DFT results

When ZnGaCr4Se8 (F-43m) is calculated with r2SCAN, the cell volume per atom is 21.3 Å^3/atom. We ran r2SCAN on ZrNi4B (P6/mmm) and found that its ΔHf is -0.44 eV atom⁻¹.